The (0 1 0) face of TaNi4Ga in C2/m (thickness t = 11.7 Å) was studied in GGA-PBEsol, where its specific surface energy equals 2.67 J/m².
Within MS1, the (1 0 0) face of Mg3Hg2Se5 in I-4m2 (thickness t = 4.3 Å) (remark: doubtful: it includes the strain energy of another functional's geometry) is found to have a specific surface energy of 0.27 J/m².
The (001) surface of ScRhAs in Pnma (15.0 Å film) was studied in GGA-PBEsol, where its specific surface energy equals 1.86 J/m².
Within r²SCAN, the (0 1 0) face of Cd4HgSeTe4 in Cm (thickness t = 6.8 Å) is found to have a specific surface energy of 0.28 J/m².
The (0 0 1) face of Sr2Pb in Pnma (thickness t = 5.0 Å) was studied in SevenNet-0 (machine-learned potential), where its specific surface energy equals 0.35 J/m².
The (1 0 0) face of YIrSi3 in I4mm (thickness t = 4.2 Å) was studied in MS-PBEl (remark: doubtful: it includes the strain energy of another functional's geometry), where its specific surface energy equals 1.40 J/m².
Within MS0, the (1 1 0) face of SrCaAuAg in F-43m (thickness t = 10.5 Å) (remark: doubtful: it includes the strain energy of another functional's geometry) is found to have a specific surface energy of 0.52 J/m².
The (110) surface of IrRhZnSi in F-43m (10.4 Å film) was studied in r²SCAN, where its specific surface energy equals 1.30 J/m².
The (100) surface of CaPt2AlGe in P4/nmm (8.2 Å film) was studied in LDA (remark: doubtful: it includes the strain energy of another functional's geometry), where its specific surface energy equals 1.25 J/m².
The (0001) face of ZrTi2Ni9 in R-3m (thickness t = 18.7 Å) was studied in PET-OMAD-S (machine-learned potential), where its specific surface energy equals 2.35 J/m².
Within r²SCAN+D3(BJ)-ATM, the (10-10) face of TaWN in P31m (thickness t = 18.0 Å) is found to have a specific surface energy of 2.93 J/m².
Within r²SCAN, the (0 0 1) face of CrAl in P4/nmm (thickness t = 11.6 Å) is found to have a specific surface energy of 1.26 J/m².